Computed values

We ran r2SCAN ΔSCF on r2SCAN+rVV10 geometries on a surface Si atom (bonded to 3 O, and to O of the adsorbate; 1.4 Å below the adsorbate-free surface's top heavy atom) beside adsorbed atomic O on (101) surface of α-cristobalite SiO2 with a single-silanol density of 4.9 nm⁻² (coverage 0.61 per nm²) (remark: its lab check passed, but had no case like this; at best metastable, as a reacted form is lower; a bond of the surface opens) and found that its silicon 2p3/2 ionisation energy referred to the adsorbate-free surface's vacuum level after calibration against a single measured line is 108.39 eV, its binding energy offset of the silicon 2p3/2 photoemission peak from the substrate's own peak is -0.25 eV, its Si 2p3/2 XPS shift due to initial-state effects, measured from the substrate's own peak is -0.31 eV and its final-state contribution to the Si 2p3/2 core-level shift relative to the substrate peak is 0.06 eV.